DFT results

crystal; theory; remark; reaction energy at infinite separation of the adsorbed species [eV]
step Al(N(CH₃)₂)Br₂* → AlBr₂* + N(CH₃)₂* on the Al/Sc-terminated Al₃Sc(111) surface; rev-vdW-DF2; this method puts whole depositions too far uphill; 0.33
the reaction PF* → F* + P* on Co(0001); rev-vdW-DF2; not checked against measurements; -0.13